First-principles data

Formula & Space group & Case & Theory & Remark & Result \\
\hline
PdCo$_2$ & P$\bar{6}$2m & neutral Co-site vacancy (next to 6 Co and 6 Pd), supercell of 36 atoms & PBEsol+DMFT & - & maximum PM-phase persistent d-shell moment 1.498 Bohr magnetons; max. instantaneous d moment 1.853 Bohr magnetons \\
SnAu$_2$In$_2$ & P2$_1$/m & (010) surface plane, 4.7 Å slab & hybrid DFT (HSE06) & - & work function Φ 4.29 eV \\
Al$_3$YO$_6$ & - & (100)-cut slab, film thickness ~10 Å, plane indexed on the ordered lattice & DFT (PBEsol) & - & VBM depth below vacuum 5.13 eV \\
SnTi$_2$ & P6$_3$/mmc & (10$\bar{1}$0) surface plane, 8.1 Å slab & DFT (PBEsol) & - & work function Φ 4.23 eV \\
RhSrGe$_3$ & I4mm & - & PET-OMat-S (machine-learned potential) & without LO-TO splitting & maximum zone-center phonon frequency (no LO-TO splitting) 229 cm-1 \\
Sn$_2$AuZr$_6$ & P31m & neutral Sn-on-Zr antisite defect (4-fold site), 27 atoms per supercell, pure elements as reference & PET-OMat-S (machine-learned potential) & - & defect formation enthalpy ΔH$_f$ 0.24 eV \\
L1₁-ordered CuPt & - & - & WC & - & electronic DOS in a window of about ±0.4 eV centered on the Fermi energy 0.543 states/eV per atom \\
Cd2GeSe4 & I-42m & neutral Ge-on-Cd antisite, 35-atom cell & DD-RSH-CAM & - & calculated largest spacing between adjacent energy levels near the Fermi level 1.891 eV; calculated ε(lowest unoccupied) − ε(highest occupied) 1.891 eV \\
MgAuInTe3 & P1 & - & DFT (r2SCAN) & - & volume per atom 33.5 Å³/atom \\
PdPt$_5$Ge$_2$Si & Cm & neutral Pt-site vacancy (site 2 of 3), supercell of 27 atoms & r2SCAN+D3(BJ) & - & electronic DOS in a window of about ±0.4 eV centered on the Fermi energy 0.231 states/eV per atom \\
CuAgCs$_2$BrCl$_5$ & Fmm2 & - & DFT (LDA) & - & calculated bandgap energy 0.00 eV \\
post-perovskite calcium iridate & - & Sb substitutional on Ir, 1 out of 6 & SG4 & doubtful: it includes the strain energy of another functional's geometry & ΔE$_{sub}$ -2.49 eV \\
SrPtAs & I41md & - & DFT (r2SCAN) & - & electronic DOS in a window of about ±0.4 eV centered on the Fermi energy 0.395 states/eV per atom \\
AuV & P4/nmm & neutral C interstitial defect, supercell of 32 atoms & r2SCAN+D3(BJ) & - & electronic DOS in a window of about ±0.4 eV centered on the Fermi energy 0.652 states/eV per atom; spin polarization near the Fermi level 13.43 %; total magnetic moment per cell 14.6 Bohr magnetons; maximum spin magnetic moment on a single atom 0.910 Bohr magnetons \\
Mo$_5$Nb$_2$Ta & I4/mmm & (100) surface plane, 6.7 Å slab & HSE12s & - & work function Φ 4.68 eV \\
η-uranyl oxide & - & H substitutional on O (site 1 of 3), 1 out of 24 & hybrid DFT (HSE06) & doubtful: it includes the strain energy of another functional's geometry & ΔE$_{sub}$ 3.56 eV \\
In$_7$P$_4$Sb$_3$ & P1 & neutral Sb-site vacancy (site 1 of 3), supercell of 28 atoms & DFT (r2SCAN) & - & average outward breathing displacement of the defect's nearest neighbours -0.303 angstrom; displacement d$_{max}$ of the most displaced host atom 0.854 angstrom \\
NbTiCN & C2/m & Sn substitutional on Ti (next to 5 C and 1 N), 1 out of 12 & DFT (r2SCAN) & - & ΔE$_{sub}$ 6.68 eV \\
HfSTe & Pm & - & DFT (LDA) & - & electronic DOS in a window of about ±0.4 eV centered on the Fermi energy 0.178 states/eV per atom \\
Ti3VS8 & Immm & - & DFT (r2SCAN) & - & electronic DOS in a window of about ±0.4 eV centered on the Fermi energy 0.337 states/eV per atom; spin polarization near the Fermi level 71.61 %; maximum spin magnetic moment on a single atom 1.181 Bohr magnetons \\
Ga$_4$Se$_3$S & C2/m & ultrathin sheet, 2 monolayers & r2SCAN+D3(BJ) & - & VBM depth below vacuum 5.85 eV \\
Al$_2$CuAuTe$_4$ & C2 & - & DFT (r2SCAN) & - & volume per atom 28.6 Å³/atom \\
RuMoTi$_2$Sr$_4$O$_{12}$ & I4/mmm & - & hybrid DFT (HSE06) & - & formation enthalpy -2.75 eV per atom \\
Pt$_9$Y$_2$Sb & P4/mmm & Sn substitutional on Sb, 1 out of 4 & SevenNet-0 (machine-learned potential) & - & ΔE$_{sub}$ -0.57 eV \\